## clean tungsten (110) surface, reaction TaCl5 → TaCl4* + Cl* at a full inhibitor layer of aniline (bound by aniline → C6H6N* + ½ H2; 2.7 per nm²), less one molecule per cell,, A = 1.48 nm², P = 10 Pa
transition-state theory on rev-vdW-DF2//r2SCAN+rVV10 results
remark: not checked against measurements; with estimated vibrations
k_B T² d ln k/dT for the reaction from the adsorbed state at 400 °C: 0.63 eV
log10 of the surface reaction rate constant relative to the adsorbed state, k in s⁻¹, T = 400 °C: 8.5
log10 k_r (reverse reaction, k_r in s⁻¹) at 400 °C: 12.7
base-10 logarithm of the per-site forward rate in s⁻¹ at 400 °C, assuming no reverse reaction: 4.0

## bare Ru(10-10), reaction HfCl4 → HfCl3* + Cl* at a full inhibitor layer of (dimethylamino)trimethylsilane (bound by SiMe3(NMe2) → SiC5H14N* + ½ H2; 2.2 per nm²), less one molecule per cell,, 0.92 nm² cell, gas at 10 Pa
transition-state theory on optB88-vdW//r2SCAN+rVV10 results
remark: not checked against measurements; its electronic state is in doubt; r2SCAN+rVV10's magnetism here may be an artefact; with estimated vibrations
k_B T² d ln k/dT for the reaction from the adsorbed state at 250 °C: 0.25 eV
log10 of the surface reaction rate constant relative to the adsorbed state, k in s⁻¹, T = 250 °C: 10.7
log10 k_r (reverse reaction, k_r in s⁻¹) at 250 °C: 10.2
base-10 logarithm of the per-site forward rate in s⁻¹ at 250 °C, assuming no reverse reaction: 4.1

## monoclinic HfO2(-111) hydroxylated to 2.3 OH/nm² at terminal sites and 2.3 OH/nm² at bridging sites, reaction [C6H6N]* + HfCl4 → Cl* + [C6H6N]HfCl3 at a full inhibitor layer of aniline (bound by aniline + OH* → C6H6N* + H2O; 4.6 per nm²), A = 1.31 nm², P = 10 Pa
transition-state theory on ωB97M-V//r2SCAN+rVV10 results
remark: not checked against measurements; a higher saddle may lie on the way; an unconfirmed saddle; with estimated vibrations
k_B T² d ln k/dT for the reaction from the adsorbed state at 250 °C: 2.54 eV
log10 of the surface reaction rate constant relative to the adsorbed state, k in s⁻¹, T = 250 °C: -13.3
log10 k_r (reverse reaction, k_r in s⁻¹) at 250 °C: -11.0
log10 γ (γ = reaction probability per collision) at 250 °C: -26.6

## native oxide of Co metal (wurtzite CoO(0001) model, 5.7 bridging OH groups per nm²), reaction MoCl5 → MoCl4* + Cl* at a full inhibitor layer of 3-hexyne (bound by hexyne + H* → C6H11*; 2.8 per nm²), less one molecule per cell,, A = 1.40 nm², P = 10 Pa
transition-state theory on optB88-vdW//r2SCAN+rVV10 results
remark: not checked against measurements; this method nearly closes the oxide's gap; with estimated vibrations
k_B T² d ln k/dT for the reaction from the adsorbed state at 400 °C: 0.09 eV
log10 of the surface reaction rate constant relative to the adsorbed state, k in s⁻¹, T = 400 °C: 12.5
base-10 logarithm of the per-site forward rate in s⁻¹ at 400 °C, assuming no reverse reaction: 4.1

## bare TiN(100), reaction [C2H3O2]* + Ru(cymene)(chd) → [C2H3O2]Ru(cymene)* + chd (Ru(cymene)(chd) = (1,3-cyclohexadiene)(p-cymene)ruthenium) at a full inhibitor layer of acetic acid (bound by AcOH → C2H3O2* + ½ H2; 5.6 per nm²), 1.78 nm² cell, gas at 10 Pa
transition-state theory on rev-vdW-DF2//r2SCAN+rVV10 results
remark: not checked against measurements; from a constrained structure, not a true saddle; its electronic state is in doubt; with estimated vibrations
k_B T² d ln k/dT for the reaction from the adsorbed state at 250 °C: 5.19 eV
log10 of the surface reaction rate constant relative to the adsorbed state, k in s⁻¹, T = 250 °C: -37.4
log10 γ (γ = reaction probability per collision) at 250 °C: -52.6

## OH-terminated amorphous SiO2 (4.1 OH nm⁻²), reaction O-H* + RuCpEt(CO)2 → O-RuEt(CO)2* + CpH (RuCpEt(CO)2 = dicarbonyl(cyclopentadienyl)(ethyl)ruthenium) at a full inhibitor layer of acetic acid (bound by AcOH + OH* → C2H3O2* + H2O; 3.4 per nm²), less one molecule per cell,, A = 1.45 nm², P = 10 Pa
transition-state theory on rev-vdW-DF2//r2SCAN+rVV10 results
remark: not checked against measurements; one patch of a glass that a learned potential made; the slab has a lower form; with estimated vibrations
k_B T² d ln k/dT for the reaction from the adsorbed state at 250 °C: 1.35 eV
log10 of the surface reaction rate constant relative to the adsorbed state, k in s⁻¹, T = 250 °C: -0.8
log10 k_r (reverse reaction, k_r in s⁻¹) at 250 °C: 7.5
−k_B d ln k_des/d(1/T) of the gaseous product at 250 °C: 0.81 eV
log10 of the first-order rate constant for desorption of the gaseous product in s⁻¹ at 250 °C: 8.7
log10 γ (γ = reaction probability per collision) at 250 °C: -13.9

## clean copper (111) surface, reaction Ru(tmm)(CO)3 → Ru(tmm)(CO)2* + CO* (Ru(tmm)(CO)3 = tricarbonyl(trimethylenemethane)ruthenium), A = 0.88 nm², P = 10 Pa
transition-state theory on rev-vdW-DF2//r2SCAN+rVV10 results
remark: this method missed its lab check on sticking probabilities; a lower, reacted state exists; an approximate top, which may be no true saddle
k_B T² d ln k/dT for the reaction from the adsorbed state at 250 °C: 0.11 eV
log10 of the surface reaction rate constant relative to the adsorbed state, k in s⁻¹, T = 250 °C: 12.4
log10 k_r (reverse reaction, k_r in s⁻¹) at 250 °C: 2.3
base-10 logarithm of the per-site forward rate in s⁻¹ at 250 °C, assuming no reverse reaction: -0.7

## clean NiAl(110), reaction HfCl4 → HfCl3* + Cl* at a full inhibitor layer of butanethiol (bound by BuSH → C4H9S* + ½ H2; 6.5 per nm²), less one molecule per cell,, A = 0.92 nm², P = 10 Pa
transition-state theory on rev-vdW-DF2//r2SCAN+rVV10 results
remark: not checked against measurements; the reference layer relaxed to a lower form; with estimated vibrations
k_B T² d ln k/dT for the reaction from the adsorbed state at 250 °C: 1.61 eV
log10 of the surface reaction rate constant relative to the adsorbed state, k in s⁻¹, T = 250 °C: -3.0
log10 k_r (reverse reaction, k_r in s⁻¹) at 250 °C: 0.5
base-10 logarithm of the per-site forward rate in s⁻¹ at 250 °C, assuming no reverse reaction: -13.1

## dimerized Ge(100)-(2×1) surface saturated with one H atom per dimer atom, reaction Ge-H* + HfCl4 → Ge-Cl* + HfHCl3, A = 1.28 nm², P = 10 Pa
transition-state theory on HSE06-D3(BJ)//r2SCAN+rVV10 results
remark: r2SCAN+rVV10 missed its lab check on sticking probabilities
k_B T² d ln k/dT for the reaction from the adsorbed state at 250 °C: 1.23 eV
log10 of the surface reaction rate constant relative to the adsorbed state, k in s⁻¹, T = 250 °C: 0.4
log10 k_r (reverse reaction, k_r in s⁻¹) at 250 °C: 10.8
log10 γ (γ = reaction probability per collision) at 250 °C: -10.8

## amorphous MoO3 slab with a surface OH density of 4.1 per nm², modeling the native oxide on molybdenum, reaction [C2H5O]* + MoO2Cl2 → Cl* + [C2H5O]MoO2Cl at a full inhibitor layer of ethanol (bound by EtOH + OH* → C2H5O* + H2O; 3.4 per nm²), A = 1.46 nm², P = 10 Pa
transition-state theory on r2SCAN+rVV10 results
remark: not checked against measurements; a structure isn't fully relaxed; from a constrained structure, not a true saddle; one patch of a glass that a learned potential made; with estimated vibrations
k_B T² d ln k/dT for the reaction from the adsorbed state at 400 °C: 0.48 eV
log10 of the pre-exponential factor for the reaction from the adsorbed state in s⁻¹ at 400 °C: 13.2
log10 of the surface reaction rate constant relative to the adsorbed state, k in s⁻¹, T = 400 °C: 9.6
log10 k_r (reverse reaction, k_r in s⁻¹) at 400 °C: 10.0
log10 γ (γ = reaction probability per collision) at 400 °C: -2.4

## hydroxylated (0001) face of hexagonal La2O3 at an areal OH density of 10.0 nm⁻², reaction MoF6 → MoF5* + F*, A = 1.20 nm², P = 10 Pa
transition-state theory on r2SCAN+rVV10 results
remark: this method missed its lab check on sticking probabilities; includes a surface proton's move; other bonds change too; the slab has a lower form; the surface has many forms, and lower ones may exist
k_B T² d ln k/dT for the reaction from the adsorbed state at 250 °C: 0.85 eV
log10 of the pre-exponential factor for the reaction from the adsorbed state in s⁻¹ at 250 °C: 14.5
log10 of the surface reaction rate constant relative to the adsorbed state, k in s⁻¹, T = 250 °C: 6.4
base-10 logarithm of the per-site forward rate in s⁻¹ at 250 °C, assuming no reverse reaction: 4.2

## hydroxylated monoclinic ZrO2(-111), with 4.5 bridging OH per nm², carrying the product of O-H* + Mo(MeCp)(CO)2(NO) → O-Mo(CO)2(NO)* + MeCpH, reaction Mo(CO)2(NO)* + H2 → Mo(CO)(NO)(H2)* + CO (with further changes of bonds, with the co-reactant's H-H bond parted), 1.33 nm² cell, gas at 10 Pa
transition-state theory on HSE06-D3(BJ)//r2SCAN+rVV10 results
remark: not checked against measurements; the reference surface relaxed to a lower form
k_B T² d ln k/dT for the reaction from the adsorbed state at 250 °C: 0.88 eV
log10 of the surface reaction rate constant relative to the adsorbed state, k in s⁻¹, T = 250 °C: 1.6
log10 k_r (reverse reaction, k_r in s⁻¹) at 250 °C: 12.3
log10 γ (γ = reaction probability per collision) at 250 °C: -10.3

## clean cobalt (0001) surface, reaction [C4H9O3P]H* + MoO2Cl2 → [C4H9O3P]MoOCl2(OH)* at a full inhibitor layer of butylphosphonic acid (bound by BuPO3H2 → PC4H10O3* + ½ H2; 5.4 per nm²), less one molecule per cell,, A = 1.47 nm², P = 10 Pa
transition-state theory on r2SCAN+rVV10 results
remark: not checked against measurements; from a constrained structure, not a true saddle; the top may be a constrained point on the way into the layer; with estimated vibrations
k_B T² d ln k/dT for the reaction from the adsorbed state at 400 °C: 0.62 eV
log10 of the pre-exponential factor for the reaction from the adsorbed state in s⁻¹ at 400 °C: 12.2
log10 of the surface reaction rate constant relative to the adsorbed state, k in s⁻¹, T = 400 °C: 7.5
log10 k_r (reverse reaction, k_r in s⁻¹) at 400 °C: 1.6
base-10 logarithm of the per-site forward rate in s⁻¹ at 400 °C, assuming no reverse reaction: -1.0

## amorphous Si3N4 with 4.3 NH2 and 4.3 NH per nm², carrying the product of CoCp(CO)2 → Co(C5H5)(CO)* + CO, reaction Co(C5H5)(CO)* + H2 → Co(C5H5)(CO)(H2) (which leaves the surface, with the co-reactant's H-H bond parted), A = 1.16 nm², P = 10 Pa
transition-state theory on r2SCAN+rVV10 results
remark: not checked against measurements; a lower path may exist; a spin crossing wasn't calculated; a structure isn't fully relaxed; its edge-sharing tetrahedra may be unusually reactive; its electronic state is in doubt; one patch of a glass that a learned potential made; the precursor's own reaction is doubtful; the slab has a lower form
k_B T² d ln k/dT for the reaction from the adsorbed state at 250 °C: 0.95 eV
log10 of the pre-exponential factor for the reaction from the adsorbed state in s⁻¹ at 250 °C: 12.8
log10 of the surface reaction rate constant relative to the adsorbed state, k in s⁻¹, T = 250 °C: 3.7
log10 k_r (reverse reaction, k_r in s⁻¹) at 250 °C: 3.5
log10 γ (γ = reaction probability per collision) at 250 °C: -9.6

## AlN(0001), with NH2 on three in four of the top Al atoms and NH3 on the rest, carrying the product of Mo(PhEt)2 → Mo(PhEt)* + PhEt, reaction Mo(PhEt)* + H2 → Mo(H2)* + PhEt (with the co-reactant's H-H bond parted), A = 1.00 nm², P = 10 Pa
transition-state theory on r2SCAN+rVV10 results
remark: not checked against measurements; a lower path may exist; from a constrained structure, not a true saddle; its electronic state is in doubt; the polar slab has an unscreened field; the precursor's own reaction is doubtful; with estimated vibrations
k_B T² d ln k/dT for the reaction from the adsorbed state at 250 °C: 0.73 eV
log10 of the pre-exponential factor for the reaction from the adsorbed state in s⁻¹ at 250 °C: 11.6
log10 of the surface reaction rate constant relative to the adsorbed state, k in s⁻¹, T = 250 °C: 4.6
log10 γ (γ = reaction probability per collision) at 250 °C: -11.4

## clean CoSi2(111) terminated by a Si-Co-Si trilayer, reaction [C4H9S]* + MoCl5 → Cl* + [C4H9S]MoCl4 at a full inhibitor layer of butanethiol (bound by BuSH → C4H9S* + H*; 3.6 per nm²), A = 1.10 nm², P = 10 Pa
transition-state theory on r2SCAN+rVV10 results
remark: not checked against measurements; each molecule is taken to wait as the bound ion; the adsorbed precursor is ionized, so this holds only at about one per cell; with estimated vibrations
k_B T² d ln k/dT for the reaction from the adsorbed state at 400 °C: 1.76 eV
log10 of the pre-exponential factor for the reaction from the adsorbed state in s⁻¹ at 400 °C: 11.2
log10 of the surface reaction rate constant relative to the adsorbed state, k in s⁻¹, T = 400 °C: -2.0

## amorphous WO3 with 4.1 OH per nm² (a model of tungsten's native oxide), carrying the product of O-H* + Ru(EtCp)(NC4H4) → O-Ru(EtCp)* + pyrrole, reaction Ru(EtCp)* + H2 → RuH(EtCp)* + H* (with that H on an atom that held the fragment), 1.46 nm² cell, gas at 10 Pa
transition-state theory on optB88-vdW//r2SCAN+rVV10 results
remark: not checked against measurements; includes a rearrangement of the surface; one patch of a glass that a learned potential made; the reference surface relaxed to a lower form
k_B T² d ln k/dT for the reaction from the adsorbed state at 250 °C: 1.28 eV
log10 of the surface reaction rate constant relative to the adsorbed state, k in s⁻¹, T = 250 °C: 0.8
base-10 logarithm of the per-site forward rate in s⁻¹ at 250 °C, assuming no reverse reaction: -6.5

## clean platinum (111) surface, reaction Ru(dmpd)2 → C14H21Ru* + H* (by C-H scission; Ru(dmpd)2 = bis(2,4-dimethylpentadienyl)ruthenium), A = 1.07 nm², P = 10 Pa
transition-state theory on optB88-vdW//r2SCAN+rVV10 results
remark: r2SCAN+rVV10 missed its lab check on sticking probabilities; a higher saddle may lie on the way; its electronic state is in doubt; the adsorbed molecule has a nearly broken bond
k_B T² d ln k/dT for the reaction from the adsorbed state at 250 °C: 1.12 eV
log10 of the surface reaction rate constant relative to the adsorbed state, k in s⁻¹, T = 250 °C: 3.0

## OH-terminated amorphous Al2O3 (7.2 OH nm⁻²), reaction O-H* + ZnEt2 → O-ZnEt* + C2H6 (ZnEt2 = diethylzinc) at a full inhibitor layer of aniline (bound by aniline + OH* → C6H6N* + H2O; 4.5 per nm²), A = 1.11 nm², P = 10 Pa
transition-state theory on HSE06-D3(BJ)//r2SCAN+rVV10 results
remark: not checked against measurements; one patch of a glass that a learned potential made; the slab has a lower form; with estimated vibrations
k_B T² d ln k/dT for the reaction from the adsorbed state at 250 °C: 1.90 eV
log10 of the surface reaction rate constant relative to the adsorbed state, k in s⁻¹, T = 250 °C: -6.6
log10 k_r (reverse reaction, k_r in s⁻¹) at 250 °C: -13.1
log10 γ (γ = reaction probability per collision) at 250 °C: -19.9

## noncrystalline TiO2 having OH at an areal density of 4.1 per nm², plus the surface species produced by O-H* + Ru(PhEt)(Et-chd) → O-Ru(PhEt)(Et-chd·H)*, reaction Ru(PhEt)(Et-chd·H)* + H2 → Ru(Et-chd·H)(H2)* + PhEt (with the co-reactant's H-H bond parted), A = 1.46 nm², P = 10 Pa
transition-state theory on rev-vdW-DF2//r2SCAN+rVV10 results
remark: not checked against measurements; a lower path may exist; an approximate top, which may be no true saddle; one patch of a glass that a learned potential made; the precursor's own reaction is doubtful
k_B T² d ln k/dT for the reaction from the adsorbed state at 250 °C: 1.30 eV
log10 of the surface reaction rate constant relative to the adsorbed state, k in s⁻¹, T = 250 °C: -0.7
log10 γ (γ = reaction probability per collision) at 250 °C: -13.3

## Cl/Si0.5Ge0.5(100)-(2×1) (two Cl per dimer, one on each atom), reaction Cl* + PH2(tBu) → PH(tBu)* + HCl (PH2(tBu) = (tert-butyl)phosphine), A = 1.22 nm², P = 10 Pa
transition-state theory on HSE06-D3(BJ)//r2SCAN+rVV10 results
remark: r2SCAN+rVV10 missed its lab check on sticking probabilities; a lower, reacted state exists; one random arrangement of the alloy
k_B T² d ln k/dT for the reaction from the adsorbed state at 250 °C: 0.72 eV
log10 of the surface reaction rate constant relative to the adsorbed state, k in s⁻¹, T = 250 °C: 6.5
log10 k_r (reverse reaction, k_r in s⁻¹) at 250 °C: 12.8
log10 γ (γ = reaction probability per collision) at 250 °C: -7.9

## (0001) face of 4H-SiC with a single OH on every outermost silicon, reaction O-H* + Hf(OtBu)4 → O-Hf(OtBu)3* + tBuOH (Hf(OtBu)4 = tetrakis(tert-butoxo)hafnium), A = 1.80 nm², P = 10 Pa
transition-state theory on rev-vdW-DF2//r2SCAN+rVV10 results
remark: this method missed its lab check on sticking probabilities; on the hexagonally stacked one of this polytype's two terraces
k_B T² d ln k/dT for the reaction from the adsorbed state at 250 °C: 0.60 eV
log10 of the surface reaction rate constant relative to the adsorbed state, k in s⁻¹, T = 250 °C: 2.6
log10 k_r (reverse reaction, k_r in s⁻¹) at 250 °C: 4.5
log10 γ (γ = reaction probability per collision) at 250 °C: -10.9